First-principles data

Formula; Symmetry; Method; Remark; Enthalpy of formation [eV atom⁻¹]
Ga6Sn; #125; PET-MAD-S 1.6 (machine-learned potential); doubtful: it relaxed to a cell whose proportions differ from the given one's by over 8%; 0.12
Hf3Ni2Zn9; #71; PET-OMat-S (machine-learned potential); -; -0.23
Ge3SeSn2Te4; #160; r²SCAN; -; -0.15
SbSeTe; #12; HSE; doubtful: it includes the strain energy of another functional's geometry; -0.13